Calculated properties

compound, symmetry, functional, result
SrGa₂I₄, #139, a fit to the RPA's screening (on r2SCAN's bands), inverse range of the screening 1.09 Å⁻¹
CaLaSi₄, #191, linear response in PBEsol, electron-phonon coupling λ 0.71
LiRaP, P63/mmc, r2SCAN, Fröhlich coupling α of the electrons 0.98; binding of the electrons' large polaron 28.5 meV; electronic permittivity behind the polarons 7.54; static permittivity behind the polarons 24.2; mean energy of the longitudinal polar phonons 29 meV
CHAsO, #36, optB86b-vdW, density 4.21 g/cm³; energy above competing phases 559 meV/atom
Rh₂IrZnAl₂, #38, r2SCAN, volume 13 Å³/atom
L12 YPt₃, #221, r2SCAN, share of sunlight that a flat surface absorbs 44 %; plasmonic quality −ε1/ε2 at 633 nm 0.00; reflectance at 633 nm 50 %; transmittance of daylight through a film 10 nm thick 12 %
AgSbP₂S₆, #4, r2SCAN+rVV10, formation energy -0.3 eV/atom
Li₆Ba₂Cd, #123, r2SCAN, density 2.61 g/cm³; energy above competing phases 33 meV/atom; cohesive energy 1.68 eV/atom; states at Fermi level 0.56 per eV per atom
LaNiBiH₂, #194, r2SCAN, formation energy -0.6 eV/atom
Tm₄PdCuHg₂, #123, "a learned potential, quasi-harmonic to first order, on a structure that the potential relaxed and DFT didn't", thermal expansion along c at 300 K by a learned potential 14.2 10⁻⁶/K
BaZr(BO3)2, R-3, HSE06, calculated least direct gap 6.06 eV
InGaS₂, #2, r2SCAN+rVV10, density-of-states mass of the electrons 0.35 mₑ; electron mass in the lightest direction 0.22 mₑ; electron mass in the heaviest direction 0.58 mₑ; electrons' distance to the next band at their edge 0.30 eV; density-of-states mass of the holes 1.08 mₑ; hole mass in the lightest direction 0.22 mₑ
Hg₂As₃Cl, #15, r2SCAN+rVV10, "lowest optical vibration at Γ 28 cm⁻¹; highest vibration at Γ, with the longitudinal shift 265 cm⁻¹; mean frequency of the polar vibrations 72 cm⁻¹"
YAu2, I4/mmm, isotropic Eliashberg theory in r2SCAN, superconducting temperature by isotropic Eliashberg theory in r2SCAN 0.0 K
HgSb₂O₆, #162, r2SCAN, electronic permittivity by r2SCAN 4.35
HgBi₄P₂, #12, r2SCAN+rVV10, calculated band gap 0.0 eV